Simulation summary

We ran r2SCAN on a (110)-oriented surface of cubic CaScZnGa (F-43m, No. 216) (9.7 Å film) and found that its mean distance to the nearest neighbour is 2.876 Å, its distance between the film's outermost nuclei is 8.531 Å and its shortest distance between two atoms is 2.767 Å. We ran PBEsol on a (11-20)-cut slab of KCuCl2 (about 10 Å thick (on the ordered crystal's own axes), with Na for the outermost K) and found that its mean distance to the nearest neighbour is 2.285 Å, its height between the outermost atoms is 6.735 Å and its distance from a replaced site to the nearest atom of the rest of the film is 2.713 Å. We ran r2SCAN on a (001)-oriented surface of orthorhombic La2GaTe (Cmcm, No. 63) (17.4 Å film) and found that its mean distance to the nearest neighbour is 3.067 Å, its distance between the film's outermost nuclei is 15.91 Å and its shortest distance between two atoms is 2.677 Å. We ran r2SCAN on a (100)-oriented surface of orthorhombic In2SnTeO8 (Cmmm, No. 65) (10.0 Å film) and found that its mean distance to the nearest neighbour is 1.976 Å, its distance between the film's outermost nuclei is 9.453 Å and its shortest distance between two atoms is 1.873 Å. When the (110) surface of TiRuRhAl (F-43m) (4.3 Å film) is calculated with r2SCAN, the mean distance to the nearest neighbour is 2.474 Å, the distance between the film's outermost nuclei is 2.226 Å and the shortest distance between two atoms is 2.419 Å. When a (110)-oriented surface of tetragonal In2PBi (I-42d, No. 122) (4.5 Å film) is calculated with r2SCAN, the mean distance to the nearest neighbour is 2.601 Å, the distance between the film's outermost nuclei is 3.403 Å and the shortest distance between two atoms is 2.501 Å. When a (110)-oriented surface of tetragonal Mo4Cr (I4/m, No. 87) (4.9 Å film) is calculated with r2SCAN, the mean distance to the nearest neighbour is 2.518 Å, the distance between the film's outermost nuclei is 3.113 Å and the shortest distance between two atoms is 2.505 Å. We ran r2SCAN on a (110)-oriented surface of monoclinic V2TaNb2C5 (C2/m, No. 12) (11.6 Å film) and found that its mean distance to the nearest neighbour is 2.044 Å, its distance between the film's outermost nuclei is 10.96 Å and its shortest distance between two atoms is 1.877 Å. We ran PBEsol on a (100) film of EuZnSbF (about 8 Å thick, with As for the outermost Sb) and found that its mean distance to the nearest neighbour is 2.437 Å, its height between the outermost atoms is 6.102 Å and its distance from a replaced site to the nearest atom of the rest of the film is 2.448 Å. We ran HSE06 on a (100)-oriented surface of orthorhombic HfTi2SiO8 (Cmm2, No. 35) (9.6 Å film) and found that its mean distance to the nearest neighbour is 1.804 Å, its distance between the film's outermost nuclei is 8.959 Å and its shortest distance between two atoms is 1.691 Å. We ran r2SCAN on a (100)-oriented surface of monoclinic TaTi2Si3 (P2/m, No. 10) (11.2 Å film) and found that its mean distance to the nearest neighbour is 2.563 Å, its distance between the film's outermost nuclei is 10.06 Å and its shortest distance between two atoms is 2.509 Å. When a (110)-oriented surface of monoclinic Ca2RuRhO6 (C2/m, No. 12) (8.9 Å film) is calculated with PBEsol (remark: doubtful), the mean distance to the nearest neighbour is 1.982 Å, the distance between the film's outermost nuclei is 8.041 Å and the shortest distance between two atoms is 1.819 Å. When the (100) surface of TiPdAu (I4mm) (8.3 Å film) is calculated with r2SCAN, the mean distance to the nearest neighbour is 2.634 Å, the distance between the film's outermost nuclei is 6.848 Å and the shortest distance between two atoms is 2.530 Å. When a (10-10)-oriented surface of trigonal TlNO2 (P3121, No. 152) (6.4 Å film) is calculated with HSE06, the mean distance to the nearest neighbour is 1.623 Å, the distance between the film's outermost nuclei is 5.905 Å and the shortest distance between two atoms is 1.229 Å. When a (0001)-oriented surface of rhombohedral MnPt2Sn4 (R-3m, No. 166) (9.1 Å film) is calculated with r2SCAN, the mean distance to the nearest neighbour is 2.684 Å, the distance between the film's outermost nuclei is 7.147 Å and the shortest distance between two atoms is 2.608 Å. When a (100)-oriented surface of orthorhombic TiNb5 (Cmmm, No. 65) (9.2 Å film) is calculated with r2SCAN, the mean distance to the nearest neighbour is 2.744 Å, the distance between the film's outermost nuclei is 6.753 Å and the shortest distance between two atoms is 2.697 Å.